Calculated properties

α-cristobalite-like carbon dioxide, (001) surface, 9.9 Å thin film | DFT (PBE) | electron affinity 3.6 eV